* F on O's site in amorphous InGaZnO4 (cooled at 3 K/ps), at an O site originally bonded to Zn at 1.99 Å, In at 2.03 Å, In at 2.05 Å: r2SCAN (remark: a learned potential made the glass; not checked against measurements; one site in one model; the ion has left its site, so it's more like an interstitial near a neutral vacancy) E_CBM - E(+/-) -0.86 eV
* interstitial hydrogen in amorphous indium zinc oxide (In:Zn = 1:5), structure 1, 150 atoms per cell: HISS (remark: a learned potential made the glass; not checked against measurements) (+1/-1) CTL below the CBM (minimum-energy site for each charge, hydridic H only at -1) -0.69 eV, energy separation E_C − E_T for the +1/-1 transition between the lowest-energy sites of the two charge states -0.40 eV
* N on O's site in amorphous Ga-Zn oxide (Ga:Zn = 2:1), at an O site originally bonded to Ga at 1.83 Å, Ga at 1.94 Å, Zn at 2.09 Å: HISS (remark: a learned potential made the glass; not checked against measurements, and a related check on crystals missed; a single hole may be bound too weakly; one site in one model) E_CBM - E(0/-) 1.71 eV, E(0/-) - E_VBM 2.54 eV
* nitrogen substituting for oxygen in amorphous indium gallium zinc oxide (In:Ga:Zn = 2:1:2), O site originally coordinated by two Ga at 1.78 and 1.91 Å and one In at 2.15 Å: HISS (remark: a learned potential made the glass; not checked against measurements, and a related check on crystals missed; one site in one model) E_CBM - E(+/-) 0.78 eV, E(+/-) - E_VBM 2.52 eV
* an O vacancy in amorphous Ga-Zn oxide (Ga:Zn = 1:1), 162-atom sample no. 3: HSE06 (remark: a learned potential made the glass; not checked against measurements; the RPA puts such levels lower in energy) energy separation E_C − E_T for the +2/0 transition between the lowest-energy sites of the two charge states 0.17 eV
* H interstitial in amorphous In-Ga-Zn-O (In:Ga:Zn = 2:1:3), structure 2, 162 atoms per cell: HISS (remark: a learned potential made the glass; not checked against measurements) (+1/-1) CTL below the CBM (minimum-energy site for each charge, hydridic H only at -1) -0.63 eV, energy separation E_C − E_T for the +1/-1 transition between the lowest-energy sites of the two charge states -0.44 eV
* O interstitial in amorphous In-Ga-Zn-O (In:Ga:Zn = 1:4:1), at a site where it rests at charge 0 as a peroxide ion, with O bonded to Ga at 1.91 Å, Zn at 1.94 Å, and O bonded to Ga at 1.86 Å, In at 2.26 Å: HISS (remark: a learned potential made the glass; not checked against measurements, and a related check on crystals missed; a single hole may be bound too weakly; one site in one model) E_CBM - E(-/2-) 2.38 eV, E(-/2-) - E_VBM 1.56 eV
* interstitial H in amorphous In-Ga-Zn oxide (In:Ga:Zn = 4:1:1), 174-atom sample no. 1: r2SCAN (remark: a learned potential made the glass; not checked against measurements; the RPA puts such levels lower in energy; the trap may ionise in a larger cell) energy separation E_C − E_T for the +1/-1 transition between the lowest-energy sites of the two charge states -1.09 eV